Calculated properties

DFT (r2SCAN) predicts that the (100) face of Cs<sub>2</sub>CuMnCl<sub>6</sub> (space group No. 139) (7.2 Å thin film) has a specific surface energy of 0.17 J m⁻².
DFT (PBEsol) gives the (010) face of InGa<sub>3</sub>N<sub>3</sub>As (space group No. 8) (8.7 Å thin film) a specific surface energy of 0.48 J m⁻².
CHGNet 0.3.0 (machine-learned potential) gives the (010) face of Pb<sub>5</sub>SnS<sub>6</sub> (space group No. 12) (6.2 Å thin film) a specific surface energy of 0.21 J m⁻².
r²SCAN+SOC gives the (110) surface of HfTi3Cu2 (space group P4mm) (6.3 Å film) (remark: doubtful: it includes the strain energy of another functional's geometry) a specific surface energy of 2.14 J m⁻².
HSE12s predicts that the (11-20) face of Hf<sub>2</sub>Ni<sub>3</sub>CuAl<sub>2</sub> (space group No. 156) (10.2 Å thin film) (remark: doubtful: it includes the strain energy of another functional's geometry) has a specific surface energy of 2.19 J m⁻².
DFT (PBEsol) predicts that the (100) face of PdAgO<sub>2</sub> (space group No. 12) (17.2 Å thin film) has a specific surface energy of 1.01 J m⁻².
SevenNet-0 (machine-learned potential) predicts that the (11-20) face of CaZnSi (space group No. 194) (6.3 Å thin film) has a specific surface energy of 0.98 J m⁻².
WC gives the (010) face of WVO<sub>4</sub> (space group No. 60) (16.6 Å thin film) (remark: not the ground state; doubtful: it includes the strain energy of another functional's geometry) a specific surface energy of 1.84 J m⁻².
r²SCAN+D3(BJ) predicts that the (11-20) surface of Nb3PdS6 (space group R-3) (11.6 Å film) has a specific surface energy of 0.68 J m⁻².
SevenNet-l3i5 (machine-learned potential) gives the (10-11) face of LaV<sub>6</sub>Sn<sub>6</sub> (space group No. 191) (4.2 Å thin film) a specific surface energy of 1.12 J m⁻².
r²SCAN+D3(BJ) predicts that the (11-20) face of Zr<sub>3</sub>NbAl<sub>2</sub>C<sub>2</sub> (space group No. 156) (6.5 Å thin film) has a specific surface energy of 2.40 J m⁻².
DFT (PBEsol) predicts that the (110) face of In<sub>2</sub>SbSe (space group No. 123) (14.8 Å thin film) has a specific surface energy of 0.28 J m⁻².
SOGGA gives the (001) face of Ag<sub>2</sub>S (space group No. 19) (10.6 Å thin film) (remark: doubtful: it includes the strain energy of another functional's geometry) a specific surface energy of 0.49 J m⁻².
DFT (PBEsol) predicts that the (110) surface of Ta2MoMn (space group P4/mmm) (6.6 Å film) has a specific surface energy of 3.06 J m⁻².
hybrid DFT (HSE06) gives the (100) face of Ga-III (11.2 Å thin film) (remark: doubtful: it includes the strain energy of another functional's geometry) a specific surface energy of 0.53 J m⁻². In experiments on Ga (Cmce), the mean surface energy is 0.767 J/m² (283 to 293 K).
PBEsol+D3 gives the (11-20) face of Cd<sub>2</sub>ZnSe<sub>3</sub> (space group No. 156) (8.4 Å thin film) (remark: doubtful: it includes the strain energy of another functional's geometry) a specific surface energy of 0.47 J m⁻².
r²SCAN+SOC predicts that the (11-20) face of Ga<sub>4</sub>BAs<sub>3</sub>Sb<sub>2</sub> (space group No. 160) (6.0 Å thin film) has a specific surface energy of 0.69 J m⁻².
MACE-MPA-0 (machine-learned potential) gives the (10-10) face of Sr<sub>2</sub>Mg<sub>6</sub>Zn<sub>3</sub> (space group No. 189) (22.1 Å thin film) a specific surface energy of 0.52 J m⁻².
hybrid DFT (HSE06) predicts that the (100) surface of IrB (space group Cmcm) (6.0 Å film) (remark: doubtful: it includes the strain energy of another functional's geometry) has a specific surface energy of 2.71 J m⁻².
PET-MAD-S 1.6 (machine-learned potential) gives the (110) surface of Fr2Pd3Te4 (space group Fmmm) (8.9 Å film) a specific surface energy of 0.53 J m⁻².
hybrid DFT (HSE06) gives the (100) face of ZrTi<sub>2</sub>SiO<sub>8</sub> (space group No. 65) (9.5 Å thin film) a specific surface energy of 1.05 J m⁻².
DFT (PBEsol) gives the (010) surface of ScAu5 (space group C2/m) (4.1 Å film) a specific surface energy of 1.34 J m⁻².
PET-OMat-S (machine-learned potential) predicts that the (11-20) face of CsPrS<sub>2</sub> (space group No. 166) (8.4 Å thin film) has a specific surface energy of 0.46 J m⁻².
PET-OMAD-S (machine-learned potential) gives the (110) surface of Y5PtZn4 (space group P4/mmm) (10.0 Å film) a specific surface energy of 1.03 J m⁻².
PET-OMat-S+D3(BJ) (machine-learned potential) gives the (100) face of Mg<sub>2</sub>Cd<sub>3</sub>Se<sub>2</sub>Te<sub>3</sub> (space group No. 119) (6.7 Å thin film) a specific surface energy of 0.46 J m⁻².
DFT (LDA) predicts that the (110) face of PdNiZnIn (space group No. 216) (6.5 Å thin film) (remark: doubtful: it includes the strain energy of another functional's geometry) has a specific surface energy of 1.58 J m⁻².
DFT (PBEsol) predicts that the (010) face of Ta<sub>5</sub>Pt (space group No. 65) (13.5 Å thin film) has a specific surface energy of 3.09 J m⁻².
DFT (PBEsol) predicts that the (100) surface of InGa2Al2P5 (space group I-4m2) (3.9 Å film) has a specific surface energy of 0.70 J m⁻².
r²SCAN+rVV10 predicts that the (110) surface of VCrMnGe (space group F-43m) (4.1 Å film) (remark: doubtful: it includes the strain energy of another functional's geometry) has a specific surface energy of 1.95 J m⁻².
vdW-DF2 gives the (001) surface of Pt5PdCu6 (space group P2/m) (13.0 Å film) (remark: doubtful: it includes the strain energy of another functional's geometry) a specific surface energy of 0.83 J m⁻².
vdW-DF-C09 gives the (110) face of La<sub>4</sub>Pd<sub>2</sub>Sn<sub>5</sub> (space group No. 12) (8.6 Å thin film) (remark: doubtful: it includes the strain energy of another functional's geometry) a specific surface energy of 1.34 J m⁻².
r²SCAN+SOC predicts that the (110) face of TaNb<sub>10</sub> (space group No. 12) (9.6 Å thin film) (remark: doubtful: it includes the strain energy of another functional's geometry) has a specific surface energy of 2.54 J m⁻².